Computed values

β-Si3N4(0001) with NH2 and NH coverages of 6.0 and 6.0 nm⁻², band of the Si-N stretch of NH2 bonded to Si (mixed with the motion of the slab's own bonds; 4 modes per cell) at the reacting site before the step N-H* + SiMe3(NMe2) → N-SiMe2(NMe2)* + CH4, computational cell 1.5 nm² in area | rev-vdW-DF2 (remark: not checked against measurements) | IR intensity per cell from the dynamic dipole normal to the surface: 77 km/mol
one He atom on free-standing monolayer 1H-MoTe2 with one Te vacancy in the upper face | RPBE-D3(0) on r2SCAN+rVV10 geometries (remark: r2SCAN+rVV10 missed its lab check on the few such cases measured) | adsorption energy in the physisorption well on the upper side, negative if bound: -0.037 eV
amorphous Ga-Zn oxide (Ga:Zn = 1:2), O atom (bonded to 1 Ga and 2 Zn; to 1 Ga and 3 Zn without the defect; 3.93 Å from the defect) at interstitial H (charge -1; as a hydroxyl; nearest metals Ga at 2.4 Å, Ga at 2.5 Å, Zn at 2.8 Å, Ga at 2.8 Å and Zn at 3.3 Å) | r2SCAN (remark: not checked against measurements; a learned potential made the glass; it may ionize in a larger cell; metals trap two of the electrons, and in HSE06 such forms are almost never as stable as charge +1; includes a lasting rearrangement of the glass; without the cell's charged background, about 0.2 eV higher per unit of positive charge; with the core hole its sign may differ) | initial-state O 1s core-level binding energy shift relative to the O average in the defect-free film: -0.33 eV | initial-state O 1s core-level binding energy shift relative to the same atom in the defect-free structure: -0.12 eV
clean (100)-oriented TiN surface, Cl atom (bonded to Si, and to Ti of the surface; Cl-Si 2.17 Å, Cl-surface Ti 2.71 Å) of intact adsorbed SiMeCl3, adsorbed at a surface density of 0.86 × 10¹⁴ per cm² | r2SCAN on r2SCAN+rVV10 geometries (remark: at best metastable, as a reacted form is lower) | ground-state QTAIM charge of Cl: -0.75 e | final-state partial charge on Cl from Bader analysis, including the charge of the core hole: -0.11 e | core-hole-induced increase in the adsorbate's Bader electron count (overestimates CT): 0.62
the gas-phase protolysis Mo((CH3)3CN)2(N(CH3)2)2 + CH3CH(CH3)OH → Mo(CH3CH(CH3)O)((CH3)3CN)2(N(CH3)2) + HN(CH3)2 | transition-state theory with Eckart tunneling on r2SCAN-D4//ωB97X-D3(BJ) (remark: the same calculation in ωB97M-V missed its lab check on rates) | log10 k at 100 °C (high-pressure limit, k in cm³ molecule⁻¹ s⁻¹): -18.0 | log10 k at 200 °C (high-pressure limit, k in cm³ molecule⁻¹ s⁻¹): -17.9 | log10 k at 300 °C (high-pressure limit, k in cm³ molecule⁻¹ s⁻¹): -17.8 | log10 k at 400 °C (high-pressure limit, k in cm³ molecule⁻¹ s⁻¹): -17.7
Nb on Ru's site in amorphous Ru50Zr50, mean over sites | r2SCAN (remark: not checked against measurements; a learned potential made the glass; sites were chosen for an easy hop of the host's atom) | vacancy-mediated migration barrier into an adjacent Ru vacancy: 1.26 eV
non-crystalline Al2O3 carrying 7.2 OH per nm² of surface, C atom (bonded to H and 2 C; C-C 1.38 to 1.43 Å; one of 4 alike) of adsorbed MgCp2 (with a ligand detached from its metal), adsorbed at a surface density of 0.90 × 10¹⁴ per cm² | r2SCAN+rVV10 (remark: one small patch, and a learned potential made the glass; the surface is metastable, as it has a lower form; partly dissociated, with a bond stretched by over 18%; a bond of the surface opens) | C–H bond length: 1.08 angstrom | height above the topmost non-hydrogen atom of the adsorbate-free surface: 1.8 angstrom
amorphous In-Zn-O with In:Zn = 1:3, Zn atom (bonded to 4 O; 3.86 Å from the defect) at an O vacancy (charge 0; the missing O was bonded to 2 In and 1 Zn; nearest metals Zn at 1.2 Å, In at 1.9 Å, In at 2.1 Å, Zn at 3.2 Å and Zn at 3.4 Å) | LAK on r2SCAN geometries (remark: such values missed their lab check; a learned potential made the glass) | ⁶⁷Zn NMR quadrupolar coupling parameter C_Q: -22.0 MHz
Si44O66 model of amorphous SiOₓ with x = 1.5, reaction Si-Si + HCl → Si-Cl + H-Si of one molecule with one Si-Si bond, one typical site, d(Si–Si) = 2.31 Å, attacked Si bound to 1 O + 3 Si, leaving Si to 3 O + 1 Si, ∠(attacked–leaving–neighbor) = 105°, 111°, 116° | r2SCAN on r2SCAN+rVV10 geometries (remark: not checked against measurements; the glass is a bond-switching model) | energy of the pre-reaction complex relative to the gas-phase molecule and the bare glass: -0.05 eV
OH adsorbate on Si-terminated TaSi2(10-12) bearing 11.8 O atoms nm⁻², slab area 1.53 × 10⁻¹⁴ cm² per cell | rev-vdW-DF2 (remark: this method missed its lab check on clean surfaces; the surface itself rearranges; the layer rearranges into a lower form than its reference; the layer has a lower arrangement that the search missed) | formation energy w.r.t. H2O(g) + H2(g): -2.23 eV | weakening of adsorption relative to the clean surface (positive if weaker): -1.12 eV
MgSiO3 (amorphous), one Kr atom, at one cell's bottleneck, in a ring of 2 Mg, 3 Si and 5 O atoms, centred 1.69 Å from the nearest atom of the undisturbed glass, closest contact Kr to O 2.57 Å | PBE0-D3(BJ) on r2SCAN+rVV10 geometries (remark: not checked against measurements; a learned potential made the glass; bonds of the glass change; counted from a lower form of the glass) | permeation barrier (highest point on the lowest-barrier path through the glass, relative to the free gas): 4.05 eV | ETS − E_min for diffusion (TS: highest point of the easiest path through the glass, min: lowest-energy site): 4.05 eV
zinc blende SiGe, iridium replacing silicon, an ordered alloy, charge 0, spin 1/2, about C3v symmetry, nucleus: Si with 4 Ge at 2.39 to 2.40 Å, 4.03 Å from the atom with the most spin, mean of 3 alike | PBEsol on HSE06 geometries | local spin population from Voronoi analysis: 0.033 electrons